| Compound | Space group | System | Functional | Remark | Formation energy [eV] |
|---|---|---|---|---|---|
| C2Ge5Si5 | P3m1 | neutral vacancy on the Si sublattice (V_Si) (next to 3 C and 1 Ge), 36-atom supercell, elemental reference states | WC | doubtful: it includes the strain energy of another functional's geometry | 0.74 |
| CoV5 | Cmmm | neutral vacancy on the vanadium sublattice (v_V) (next to 4 Co and 4 V), supercell of 36 atoms, under cobalt-rich conditions | DFT-PBEsol | - | 2.60 |
| La2Pd3NiGa2 | P3m1 | neutral Pd interstitial, 32-atom cell, from the pure elements | MACE-MPA-0 (machine-learned potential) | doubtful: a label or description may not fit the structure that was computed | -0.52 |
| NbTa6 | R-3 | neutral antisite Nb on the Ta sublattice (Nb_Ta), supercell of 35 atoms, under tantalum-rich conditions | DFT-PBEsol | doubtful: the reference from which the result counts may be unsound | -0.06 |
| K2Mn3S4 | P2/c | neutral vacancy on the Mn sublattice (V_Mn) (site 2 of 2), 36-atom supercell, elemental reference states | DFT-HSE06 | not the ground state; doubtful: it includes the strain energy of another functional's geometry | 3.72 |
| Y2RuNi | Fm-3m | neutral Ru vacancy, 32-atom cell, from the pure elements | BLYP | doubtful: it includes the strain energy of another functional's geometry | 0.89 |
| GeNi2Pd2Si | P4mm | neutral vacancy on the Pd sublattice (V_Pd) (next to 4 Ge, 4 Ni, 4 Pd and 1 Si), 24-atom supercell, elemental reference states | DFT-r2SCAN | - | 1.68 |
| ScRuNiSi2 | I-4m2 | neutral Ru vacancy, 25-atom cell, from the pure elements | PET-OMat-S (machine-learned potential) | - | 1.56 |
| La6NiSn2 | P31m | neutral vacancy on the Sn sublattice (V_Sn), 27-atom supercell, elemental reference states | DFT (LDA) | doubtful: it includes the strain energy of another functional's geometry | 3.12 |
| CuF6NaSr | P312 | neutral Na self-interstitial (Na_i), 27-atom supercell, elemental reference states | r²SCAN+D4 | - | -3.46 |
| Mo5Nb4W | P4/mmm | neutral antisite Nb on the W sublattice (Nb_W), 40-atom supercell, elemental reference states | DFT-r2SCAN | - | -0.21 |
| AcCsS2 | R3m | neutral vacancy on the S sublattice (V_S) (site 2 of 2), 28-atom supercell, elemental reference states | DFT-HSE06 | doubtful: it includes the strain energy of another functional's geometry | 4.96 |
| Y3SeS2 | P-3m1 | neutral N interstitial, 24-atom cell, from the pure elements | MS-B86bl | doubtful: it includes the strain energy of another functional's geometry | -0.51 |
| GeSi7 | Pmn21 | neutral Si self-interstitial (Si_i), supercell of 32 atoms, under silicon-rich conditions | SevenNet-0 (machine-learned potential) | - | 2.75 |
| Y2Sc2CSb2 | I4/mmm | neutral C vacancy, 35-atom cell, from the pure elements | PET-OMAD-S (machine-learned potential) | - | 1.84 |
| Cd7S6Se | R3m | neutral vacancy on the S sublattice (V_S) (site 4 of 6), 42-atom supercell, elemental reference states | r²SCAN+D3(BJ)-ATM | doubtful: it includes the strain energy of another functional's geometry | 3.29 |
| AlGaIn2P4 | Pm | neutral vacancy on the P sublattice (V_P) (site 3 of 8), 32-atom supercell, elemental reference states | PET-MAD-S 1.6 (machine-learned potential) | - | 3.89 |
| Mg6LaCu2 | P4/mmm | neutral Mg vacancy (site 3 of 3), 72-atom cell, from the pure elements | DFT-HSE06 | doubtful: it includes the strain energy of another functional's geometry | 1.05 |
| Si11Sn | C222 | neutral antisite Sn on the Si sublattice (Sn_Si) (site 5 of 5), supercell of 24 atoms, under tin-rich conditions | AM05 | - | 0.72 |
| Bi2GeTeY4 | P2/m | neutral antisite Bi on the Ge sublattice (Bi_Ge), 32-atom supercell, elemental reference states | DFT-PBEsol | - | -0.22 |
| Cu2MnRh5 | I4/mmm | neutral vacancy on the Mn sublattice (V_Mn), 32-atom supercell, elemental reference states | DFT-r2SCAN | - | 2.86 |
| CSc3Si | Pm-3m | neutral antisite Si on the C sublattice (Si_C), 35-atom supercell, elemental reference states | DFT-r2SCAN | - | 4.27 |
| Hf3Se4Te2 | C2/m | neutral Se self-interstitial (Se_i), 27-atom supercell, elemental reference states | HSE06+D3(BJ) | doubtful: it includes the strain energy of another functional's geometry | 1.10 |
| CaInLa2O | P4/mmm | neutral antisite Ca on the La sublattice (Ca_La), 30-atom supercell, elemental reference states | DFT-r2SCAN | - | -0.03 |
| hexagonal Laves phase Be2W | - | neutral H in an interstitial position (H_i), supercell of 36 atoms, under beryllium-rich conditions | DFT-PBEsol | - | 0.47 |
| Au6Ba2Sr | P-31m | neutral O in an interstitial position (O_i), 27-atom supercell, elemental reference states | DFT-HSE06 | doubtful: it includes the strain energy of another functional's geometry | -1.83 |
| GaGe2V5 | C2/c | neutral antisite Ge on the vanadium sublattice (Ge_V) (6-fold site), 32-atom supercell, elemental reference states | DFT-r2SCAN | - | 1.92 |
| S4Se3TeZn8 | P3m1 | neutral vacancy on the Se sublattice (V_Se) (site 2 of 3), 48-atom supercell, elemental reference states | r²SCAN+SOC | doubtful: it includes the strain energy of another functional's geometry | 4.08 |
| Y2IrPd3Ga4 | P-4m2 | neutral Ga vacancy (site 3 of 3), 30-atom cell, from the pure elements | MACE-MPA-0 (machine-learned potential) | - | 1.34 |
| MoNb2Se8W | P3m1 | neutral vacancy on the Se sublattice (V_Se) (site 4 of 8), 36-atom supercell, elemental reference states | rVV10 | - | 3.26 |
| BiMg2O4 | I41/amd | neutral vacancy on the O sublattice (V_O), 28-atom supercell, elemental reference states | DFT-PBEsol | - | 1.25 |
| Ge2SnYb2 | P4/mbm | neutral antisite Ge on the Sn sublattice (Ge_Sn), 30-atom supercell, elemental reference states | DFT-PBEsol | - | 0.27 |